First-principles data

When YAuTi2O6 (space group No. 31) is calculated with PW91, the hole effective mass (harmonic mean over directions) is 3.394 mₑ.
When ordered Si0.5Ge0.5O2 (space group No. 14) (under biaxial strain of +1.5% in the (001) plane) is calculated with r2SCAN, the hole effective mass (harmonic mean over directions) is 1.329 mₑ, the strain energy is 5.603 meV atom⁻¹ and the direction-averaged in-plane stress σ_ip (positive for tension) is 7.266 GPa.
When a sheet of ordered InSe0.5S0.5 is calculated with r2SCAN, the hole effective mass (harmonic mean over directions) is 4.658 mₑ and the mean 2D Young's modulus is 57.03 N/m.
When gallium sesquioxide (Ga2O3) (space group No. 164) is calculated with r2SCAN, the hole effective mass (harmonic mean over directions) is 0.895 mₑ.
When zirconium(IV) silicate (ZrSiO4) (space group No. 11) is calculated with PBE (remark: doubtful), the hole effective mass (harmonic mean over directions) is 3.257 mₑ.
We ran PBEsol on Al3As2Sb (space group No. 119) and found that its hole effective mass (harmonic mean over directions) is 0.204 mₑ, its G_VRH is 34.94 GPa, its E_VRH is 88.88 GPa, its elastic stiffness c11 is 119.1 GPa and its elastic stiffness c12 is 27.54 GPa.
When ordered Ga0.5Al0.5P (space group No. 156) is calculated with PBEsol+D3(BJ), the hole effective mass (harmonic mean over directions) is 0.302 mₑ.
When Li2TiMoO6 (space group No. 146) is calculated with AM05, the hole effective mass (harmonic mean over directions) is 1.964 mₑ.
We ran PBE+D3(BJ) on hexagonal lanthanum sesquioxide (space group No. 164) (+2% uniaxial deformation along [0001], cell otherwise fixed) (remark: doubtful) and found that its hole effective mass (harmonic mean over directions) is 2.101 mₑ.
We ran GFN1-xTB (tight binding) on GeTi3O8 (space group No. 149) (-4.5% uniaxial deformation along [0001], cell otherwise fixed) (remark: doubtful) and found that its hole effective mass (harmonic mean over directions) is 2.945 mₑ.
When ordered LiTa0.5Nb0.5O3 (space group No. 146) (+1.6% (0001) biaxial strain, out-of-plane dimension fixed) is calculated with mBJ, the hole effective mass (harmonic mean over directions) is 2.658 mₑ.
We ran PBE on R-diniobium pentoxide ([100] axis strained uniaxially by +1%) and found that its hole effective mass (harmonic mean over directions) is 1.953 mₑ.
We ran LDA on 1T-HfS2 (space group P-3m1) (+2% uniaxial strain along [1-100]) and found that its hole effective mass (harmonic mean over directions) is 0.634 mₑ.
When ordered Rb0.5K0.5AlBr4 (space group No. 65) is calculated with PBEsol, the hole effective mass (harmonic mean over directions) is 2.412 mₑ.
We ran PBE+D3 on ordered Hg0.25Cd0.75S0.75Te0.25 (space group No. 8) (remark: doubtful: the gap is so narrow that the bands may be inverted) and found that its hole effective mass (harmonic mean over directions) is 0.135 mₑ.
We ran TPSS on Ag6BiSbSe6 (space group R3) and found that its hole effective mass (harmonic mean over directions) is 0.481 mₑ.
When ordered W0.5Mo0.5O3 (space group No. 35) (+3% uniaxial deformation along [001], cell otherwise fixed) is calculated with PBE (remark: doubtful), the hole effective mass (harmonic mean over directions) is 1.690 mₑ.
When YGaAl2N4 (space group No. 8) is calculated with LAK, the hole effective mass (harmonic mean over directions) is 1.712 mₑ.
When AlYO3 (space group P3m1) is calculated with BLYP (remark: doubtful: it relaxed to a cell whose proportions differ from the given one's by over 8%), the hole effective mass (harmonic mean over directions) is 1.569 mₑ.
We ran r2SCAN+rVV10 on a sheet of Bi5SbTe9 (in-plane ε_xx = ε_yy = +0.5%) and found that its hole effective mass (harmonic mean over directions) is 0.902 mₑ.
We ran PBE on dolomite-type SrB2SnO6 (space group R-3) and found that its hole effective mass (harmonic mean over directions) is 2.791 mₑ.
When Hf2TiGeO8 (space group No. 3) is calculated with r2SCAN (remark: doubtful), the hole effective mass (harmonic mean over directions) is 2.985 mₑ.
When Y3GaO6 (space group R3) is calculated with r2SCAN (remark: doubtful), the hole effective mass (harmonic mean over directions) is 2.721 mₑ.
We ran LDA on CsGeBr3 (space group Pm-3m) (on the lattice of CsSnBr3) and found that its hole effective mass (harmonic mean over directions) is 0.092 mₑ.